r2SCAN gives a (100) film of BaNi2Si (about 10 Å thick, with Sr for the outermost Ba) a work function of 3.17 eV.
TASK gives a SrPtZn(10$\bar{1}$0) slab (P$\bar{6}$2m) (film thickness 6.3 Å) a work function of 1.66 eV.
r2SCAN gives a LiZrRhPb(110) slab (F$\bar{4}$3m) (film thickness 11.5 Å) a work function of 3.15 eV.
r2SCAN gives a Ti$_6$MoCu(100) slab (I4/mmm) (film thickness 6.4 Å) a work function of 4.12 eV.
r2SCAN predicts that a WCuAl(0001) slab (P3$_1$12) (film thickness 6.4 Å) has a work function of 4.58 eV.
r2SCAN gives a 2D sheet of TaMoS$_2$Se$_2$ (remark: doubtful) a work function of 5.99 eV.
r2SCAN+rVV10 predicts that a RuSn$_4$(010) slab (Ccce) (film thickness 11.8 Å) has a work function of 4.06 eV.
r2SCAN predicts that a (100)-oriented film of Sc$_2$Zn$_2$Sn (roughly 10 angstroms thick, using the ordered phase's crystallographic axes, outermost scandium atoms replaced by lutetium) has a work function of 3.47 eV.